DFT results

r²SCAN predicts that Cd<sub>8</sub>LiPd<sub>4</sub> in I4/mmm has a heat of formation of -0.34 eV atom⁻¹. r²SCAN gives Ti2CuGa in P4/mmm a heat of formation of -0.34 eV atom⁻¹. r²SCAN predicts that L12 Al<sub>3</sub>Dy has a heat of formation of -0.46 eV atom⁻¹. r²SCAN gives Fe<sub>3</sub>Ga<sub>2</sub>Mn<sub>3</sub> in P-4m2 a heat of formation of -0.10 eV atom⁻¹. r²SCAN predicts that CaNNi in P4<sub>2</sub>/mmc has a heat of formation of -0.76 eV atom⁻¹. r²SCAN gives S<sub>3</sub>SeZn<sub>4</sub> in P-43m a heat of formation of -0.94 eV atom⁻¹. r²SCAN predicts that HfSc in P-6m2 has a heat of formation of 0.04 eV atom⁻¹. r²SCAN predicts that AsSiTa in P4/nmm has a heat of formation of -0.54 eV atom⁻¹. r²SCAN+rVV10 gives alpha-NaFeO2-type HfN<sub>2</sub>Sr in R-3m a heat of formation of -1.68 eV atom⁻¹. r²SCAN gives TiAl3-type Pd3In in I4/mmm a heat of formation of -0.50 eV atom⁻¹. r²SCAN gives BaMg5Zn2 in Immm a heat of formation of -0.13 eV atom⁻¹. r²SCAN gives CuGa<sub>3</sub>P<sub>2</sub>Te<sub>2</sub> in P-4m2 a heat of formation of -0.39 eV atom⁻¹. r²SCAN+rVV10 predicts that Ba<sub>6</sub>P<sub>3</sub>Sb in P2<sub>1</sub>/m has a heat of formation of -1.25 eV atom⁻¹. r²SCAN gives O<sub>3</sub>SrZn<sub>2</sub> in Cmc2<sub>1</sub> a heat of formation of -2.07 eV atom⁻¹. r²SCAN+rVV10 gives GeSe<sub>2</sub>Sr in Pmc2<sub>1</sub> a heat of formation of -1.29 eV atom⁻¹. r²SCAN predicts that Cs2ZrO3 in Cmcm has a heat of formation of -2.67 eV atom⁻¹.